Relaxed structures from a DFT study of the reaction O-H* + O-TiCl3* → (O)2TiCl2* + HCl (later ligand exchange; following O-H* + TiCl4 → O-TiCl3* + HCl; the grafted Ti is bonded to one O and one OH of the surface) on amorphous InGaZnO4 with 6.9 OH per nm²

They can include metastable forms, forms that only their symmetry keeps from distorting, and reference structures, such as a clean host or a free molecule. Many lattices were held, and may come from another functional. Learned potentials proposed many of the starting structures, and made any amorphous part.

A slab (2 Cl, 12 Ga, 12 H, 12 In, 55 O, 1 Ti and 12 Zn atoms), relaxed in r2SCAN+rVV10 with the first 49 atoms held:
106
Lattice="10.829 0 0 0.3179 10.7511 0 0 0 27.5" pbc="T T F"
H 6.159 1.301 6.038
H 9.985 6.903 6
O 6.706 1.677 6.732
H 1.831 8.44 6.737
O 10.09 6.826 6.95
O 8.868 9.608 7.05
H 6.772 5.285 7.134
O 2.513 8.651 7.381
H 3.297 10.146 7.561
Zn 3.717 7.121 7.902
Zn 6.086 3.032 8.03
O 6.423 4.947 7.963
O 2.601 5.678 8.016
In 7.698 0.346 8.124
Zn 0.766 6.134 8.088
Ga 9.493 8.29 8.071
O 3.888 10.652 8.162
O 5.386 7.717 8.442
O 4.489 2.702 9.114
O 0.259 7.92 9.051
O 1.716 3.176 9.243
Zn 1.709 9.127 9.236
Ga 4.83 9.322 9.173
O 7.258 2.042 9.269
In 2.622 1.39 9.402
H 9.552 5.044 9.396
O 10.501 5.272 9.447
O 6.345 10.305 9.376
O 8.415 7.617 9.45
In 3.377 4.463 9.578
In 6.727 6.307 9.645
O 9.246 10.389 9.787
O 0.994 0.127 9.881
O 3.435 8.629 10.243
In 5.629 1.426 10.6
O 8.09 4.944 10.619
O 4.987 5.459 10.582
Ga 10.218 0.599 10.681
O 9.913 2.411 10.734
Zn 8.079 2.971 10.749
In 10.23 7.105 10.838
In 7.68 9.351 10.783
In 0.573 3.853 10.89
O 3.678 0.929 11.12
O 2.184 5.177 11.183
Zn 4.381 7.154 11.381
O 6.287 7.765 11.385
O 6.467 2.804 11.964
Zn 2.419 8.977 11.968
O 0.573 8.486 11.891
O 6.494 0.094 12.061
O 1.465 2.25 12.23
O 10.422 5.556 12.206
Zn 5.638 4.532 12.297
Ga 8.7 4.976 12.433
O 8.758 8.308 12.397
O 10 0.32 12.521
Ga 2.883 1.176 12.766
O 3.293 7.412 12.883
O 8.985 3.283 13.106
Ga 7.133 7.529 13.135
Ga 10.243 9.319 13.062
In 2.305 5.576 13.23
O 7.176 5.68 13.228
O 2.887 10.176 13.353
In 10.75 2.081 13.636
In 6.144 1.345 13.712
O 4.351 4.841 13.777
O 4.082 1.843 14.011
O 5.898 8.488 14.131
Zn 4.03 8.651 14.201
O 1.143 4.102 14.297
O 1.251 6.647 14.771
O 10.667 9.602 14.838
O 6.594 3.101 14.94
Ga 8.395 3.293 14.88
Zn 1.724 10.247 15.024
O 1.377 1.353 15.061
O 7.049 0.065 15.196
Ga 5.449 4.54 15.239
O 8.261 7.786 15.194
In 2.618 2.933 15.327
H 1.792 7.297 15.27
O 9.485 1.934 15.364
O 9.222 4.822 15.421
Ga 6.943 9.081 15.539
Ga 0.3 5.252 15.722
O 2.777 8.768 15.702
Zn 8.918 0.242 15.814
Zn 10.207 8.28 16.135
O 6.363 5.807 16.245
Ga 8.404 6.236 16.279
O 4.225 3.683 16.439
H 3.111 8.645 16.598
O 1.324 4.117 16.835
O 10.27 6.567 16.835
H 3.868 4.36 17.046
O 6.049 8.574 17.085
O 9.477 9.749 17.242
Cl 3.614 6.449 17.558
Ti 5.884 6.974 17.741
H 1.401 4.341 17.767
H 8.926 9.717 18.027
O 7.78 6.443 18.062
H 8.359 6.805 18.741
Cl 5.752 7.249 19.984

A slab (2 Cl, 12 Ga, 12 H, 12 In, 55 O, 1 Ti and 12 Zn atoms), relaxed in r2SCAN+rVV10 with the first 49 atoms held:
106
Lattice="10.829 0 0 0.3179 10.7511 0 0 0 27.5" pbc="T T F"
H 6.159 1.301 6.038
H 9.985 6.903 6
O 6.706 1.677 6.732
H 1.831 8.44 6.737
O 10.09 6.826 6.95
O 8.868 9.608 7.05
H 6.772 5.285 7.134
O 2.513 8.651 7.381
H 3.297 10.146 7.561
Zn 3.717 7.121 7.902
Zn 6.086 3.032 8.03
O 6.423 4.947 7.963
O 2.601 5.678 8.016
In 7.698 0.346 8.124
Zn 0.766 6.134 8.088
Ga 9.493 8.29 8.071
O 3.888 10.652 8.162
O 5.386 7.717 8.442
O 4.489 2.702 9.114
O 0.259 7.92 9.051
O 1.716 3.176 9.243
Zn 1.709 9.127 9.236
Ga 4.83 9.322 9.173
O 7.258 2.042 9.269
In 2.622 1.39 9.402
H 9.552 5.044 9.396
O 10.501 5.272 9.447
O 6.345 10.305 9.376
O 8.415 7.617 9.45
In 3.377 4.463 9.578
In 6.727 6.307 9.645
O 9.246 10.389 9.787
O 0.994 0.127 9.881
O 3.435 8.629 10.243
In 5.629 1.426 10.6
O 8.09 4.944 10.619
O 4.987 5.459 10.582
Ga 10.218 0.599 10.681
O 9.913 2.411 10.734
Zn 8.079 2.971 10.749
In 10.23 7.105 10.838
In 7.68 9.351 10.783
In 0.573 3.853 10.89
O 3.678 0.929 11.12
O 2.184 5.177 11.183
Zn 4.381 7.154 11.381
O 6.287 7.765 11.385
O 6.467 2.804 11.964
Zn 2.419 8.977 11.968
O 0.563 8.512 11.878
O 6.583 0.07 11.99
O 1.533 2.359 12.128
O 10.407 5.538 12.219
Zn 5.667 4.571 12.293
Ga 8.678 4.98 12.44
O 8.764 8.317 12.446
O 9.951 0.35 12.528
Ga 2.891 1.195 12.871
O 3.294 7.318 12.901
Ga 7.113 7.542 13.09
Ga 10.276 9.339 13.089
O 8.914 3.301 13.203
O 7.179 5.71 13.233
In 2.291 5.431 13.28
O 3.037 10.109 13.333
In 10.756 2.173 13.474
In 6.513 1.247 13.624
O 4.256 4.62 13.66
O 4.436 1.66 13.902
O 5.978 8.478 14.2
Zn 4.07 8.605 14.166
O 1.647 1.35 14.477
O 0.982 4.057 14.552
Ga 4.721 3.261 14.783
O 1.261 6.618 14.783
O 10.781 9.647 14.841
O 6.592 2.944 15.021
Ga 8.395 3.346 15.007
O 7.354 0.029 15.15
H 1.819 7.306 15.221
Zn 1.867 10.32 15.208
O 9.709 2.087 15.447
O 8.394 7.9 15.427
O 9.129 4.916 15.582
Ga 7.021 9.133 15.582
O 2.81 8.668 15.69
Zn 9.18 0.303 15.783
Ga 0.236 5.348 15.767
In 1.564 2.567 16.133
Zn 10.335 8.423 16.249
O 3.646 3.229 16.317
Ga 8.544 6.399 16.497
H 3.165 8.567 16.581
H 3.696 4.051 16.833
O 1.409 0.674 17.028
O 10.34 6.687 16.976
O 6.082 8.801 17.136
O 0.968 4.277 17.203
O 9.945 10.018 17.375
H 0.648 0.446 17.58
Cl 3.921 6.327 17.581
O 7.182 6.253 17.679
H 0.582 4.373 18.078
Ti 5.889 7.358 18.11
H 9.325 9.941 18.106
Cl 6.005 7.891 20.263
